First-principles data

SrCaCu2As2 in P-3m1, No. 164
functional: DFT-PBEsol
remark: without LO-TO splitting
ω_max(Γ): 221 cm-1

Ti2NbC in C2/m, No. 12
functional: DFT-PBEsol
remark: without LO-TO splitting
ω_max(Γ): 659 cm-1

Ra2CaSeO6 in Fm-3m, No. 225
functional: PET-MAD-S 1.6 (machine-learned potential)
remark: without LO-TO splitting
ω_max(Γ): 601 cm-1

Mg2Co3Ga in P6_3/mmc, No. 194
functional: PET-OMat-S (machine-learned potential)
remark: without LO-TO splitting
ω_max(Γ): 307 cm-1

Au2Pd3Sn2 in C2/m, No. 12
functional: DFT-PBEsol
remark: without LO-TO splitting
ω_max(Γ): 176 cm-1

TaCo4Al3 in I4/mmm, No. 139
functional: DFT-PBEsol
remark: without LO-TO splitting
ω_max(Γ): 380 cm-1

Pt4NiCu5 in C2/m, No. 12
functional: SevenNet-l3i5 (machine-learned potential)
remark: without LO-TO splitting
ω_max(Γ): 219 cm-1

WTaAs3 in C2/m
functional: PET-OMat-S (machine-learned potential)
remark: without LO-TO splitting
ω_max(Γ): 276 cm-1